DFT results

H at the Cu(111)/TaN(0001) coincidence interface with N-terminated WC-type TaN, 1 solute per 0.66 nm², 4:3 surface unit cell match, twist angle 30°, TaN strain -0.6% and -0.6% / r2SCAN meta-GGA (remark: not checked against measurements; an idealized interface, with no sites tried inside the TaN; the fracture surfaces are metastable) / free surface segregation energy, bulk Cu interstitial site → TaN fracture surface (negative when surface-bound) -1.65 eV
C at a Σ = 13 (510)[001] symmetric tilt GB in face-centred cubic Cu, areal solute density 1/0.98 nm⁻² / r2SCAN meta-GGA (remark: not checked against measurements) / solute energy at the most stable free-surface site on either side of the fracture, relative to interstitial solution in bulk Cu (negative = segregates) -1.13 eV
H-segregated Cu(111)/3C-SiC(-1-1-1) coincidence interface, C-terminated, 1 solute per 0.72 nm², 13:9 surface unit cell match, twist angle 13.9°, SiC strain -1.4% and -1.4% / r2SCAN meta-GGA (remark: not checked against measurements; an idealized interface, with no sites tried inside the SiC) / free surface segregation energy, bulk Cu interstitial site → Cu fracture surface (negative when surface-bound) -0.76 eV